First-principles data

compound  symmetry  functional  result
ordered YTe0.5S0.5  R3m  r²SCAN+rVV10  distance between the nearest yttrium and sulfur atoms 2.71 Å; distance between the nearest yttrium and tellurium atoms 3.10 Å
Pd3Ga2  I4/mmm  r²SCAN  distance between the nearest palladium and gallium atoms 2.54 Å
KNa5Te3  Cmcm  r²SCAN+rVV10  distance between the nearest sodium and tellurium atoms 3.02 Å; dNN(Na–Na) 3.13 Å; distance between the nearest potassium and tellurium atoms 3.66 Å
Zr2Pd3Pt3  Pmmm  r²SCAN  dNN(Pd–Pd) 2.82 Å; distance between the nearest zirconium and platinum atoms 2.82 Å; distance between the nearest palladium and platinum atoms 2.83 Å
Sc2Se3  P-1  r²SCAN  distance between the nearest scandium and selenium atoms 2.67 Å
Na3Ba2NpO6  C2/m  r²SCAN+U  distance between the nearest neptunium and oxygen atoms 2.15 Å; distance between the nearest sodium and oxygen atoms 2.36 Å; distance between the nearest barium and oxygen atoms 2.64 Å
SrPtPoO6  P312  r²SCAN  distance between the nearest platinum and oxygen atoms 2.00 Å; distance between the nearest polonium and oxygen atoms 2.09 Å; distance between the nearest strontium and oxygen atoms 2.52 Å
NiPd4Ag2  Cmmm  r²SCAN  distance between the nearest nickel and palladium atoms 2.57 Å; dNN(Ag–Ag) 2.77 Å; dNN(Pd–Pd) 2.77 Å
Rh12ZnB6  Im-3  r²SCAN  dNN(B–B) 1.82 Å; distance between the nearest rhodium and boron atoms 2.08 Å; distance between the nearest rhodium and zinc atoms 2.71 Å
Ba2PtP2  C2/m  r²SCAN+rVV10  dNN(P–P) 2.29 Å; distance between the nearest platinum and phosphorus atoms 2.38 Å; distance between the nearest barium and phosphorus atoms 3.22 Å
Tl2Np2TiSe6  C2/m  r²SCAN+rVV10  distance between the nearest titanium and selenium atoms 2.62 Å; distance between the nearest neptunium and selenium atoms 2.89 Å; distance between the nearest thallium and selenium atoms 3.21 Å
Mg3Rh2Cu  Cmmm  r²SCAN  distance between the nearest magnesium and rhodium atoms 2.61 Å; distance between the nearest magnesium and copper atoms 2.68 Å
AsF3  Pna21  r²SCAN+rVV10  distance between the nearest arsenic and fluorine atoms 1.75 Å
Y3Ga2Al3  Cmcm  r²SCAN  distance between the nearest gallium and aluminum atoms 2.59 Å; distance between the nearest yttrium and aluminum atoms 3.06 Å
C11H10N4O3  P-1  r²SCAN+rVV10  distance between the nearest hydrogen and nitrogen atoms 1.02 Å; distance between the nearest carbon and hydrogen atoms 1.08 Å; distance between the nearest carbon and oxygen atoms 1.24 Å; distance between the nearest carbon and nitrogen atoms 1.33 Å; dNN(C–C) 1.38 Å
SrCr2P2  I4/mmm  r²SCAN  distance between the nearest chromium and phosphorus atoms 2.39 Å; distance between the nearest strontium and phosphorus atoms 3.26 Å
Sn(AsO4)(OH)  P-1  r²SCAN  distance between the nearest hydrogen and oxygen atoms 0.98 Å; distance between the nearest arsenic and oxygen atoms 1.68 Å; distance between the nearest tin and oxygen atoms 2.03 Å
YZnAl2  Cmcm  r²SCAN  dNN(Al–Al) 2.62 Å; distance between the nearest zinc and aluminum atoms 2.67 Å; distance between the nearest yttrium and zinc atoms 3.02 Å
SrAu11Zn  C2/m  r²SCAN  distance between the nearest gold and zinc atoms 2.59 Å; dNN(Au–Au) 2.76 Å; distance between the nearest strontium and gold atoms 3.31 Å
YBi3Ti3O12  Pc  r²SCAN  distance between the nearest titanium and oxygen atoms 1.72 Å; distance between the nearest bismuth and oxygen atoms 2.20 Å; distance between the nearest yttrium and oxygen atoms 2.28 Å
CaCdSbI  R-3m  r²SCAN+rVV10  distance between the nearest cadmium and antimony atoms 2.86 Å; distance between the nearest calcium and iodine atoms 3.15 Å
Rb3CaNp2O9  P-3m1  r²SCAN  distance between the nearest neptunium and oxygen atoms 1.97 Å; distance between the nearest calcium and oxygen atoms 2.36 Å; distance between the nearest rubidium and oxygen atoms 3.02 Å
Sc4AsPTe2  P2/m  r²SCAN  distance between the nearest scandium and phosphorus atoms 2.64 Å; distance between the nearest scandium and arsenic atoms 2.69 Å; distance between the nearest scandium and tellurium atoms 2.96 Å
Ti2IrPd2PtAl2  P-4m2  r²SCAN  distance between the nearest titanium and iridium atoms 2.66 Å; distance between the nearest titanium and palladium atoms 2.66 Å; distance between the nearest iridium and aluminum atoms 2.68 Å; distance between the nearest palladium and aluminum atoms 2.68 Å; distance between the nearest platinum and aluminum atoms 2.68 Å